DFT results

Crystal	Space group	Method	Result
Ti₂B₂N	R3̄m	DFT-r2SCAN	volume 8.9 Å³ per atom
Ti5ON4	R-3m	DFT-r2SCAN	phonon-limited resistivity at 300 K along the most conductive direction (r2SCAN) 44.98 μΩ-cm; resistivity ratio of the least conductive to the most conductive direction at the r2SCAN level 1.48; phonon contribution to the resistivity at 77 K (Ziman formula, r2SCAN meta-GGA) 6.79 μΩ-cm; r2SCAN phonon-limited TCR at 300 K 0.388 % per K; electron transport lifetime τtr at 300 K (Drude model, r2SCAN) 2.6 fs; unscreened plasma frequency ωp from the r²SCAN functional 6.15 eV
CdSbSe	R-3m	r²SCAN+rVV10	volume 30.1 Å³ per atom
NbAlB₂	P6̄m2	DFT-r2SCAN	enthalpy of formation -0.41 eV atom⁻¹